Task: estimate the r²SCAN+rVV10 shifted to the HSE06 gap result for BeHBr (Cmc2_1, orthorhombic).
Answer: long-wavelength refractive index 1.81, ion-clamped dielectric constant 3.27, index of refraction at 589 nm 1.84, long-wavelength birefringence 0.142, optical birefringence at 589 nm 0.151 and Abbe's number 40